When ZrP in Fm-3m is calculated with PBEsol + Boltzmann transport (remark: the same calculation in r2SCAN missed its lab check), the phonon-limited resistivity at 295 K is 22.9 μΩ cm and the phonon-limited resistivity at 373 K is 29.5 μΩ cm.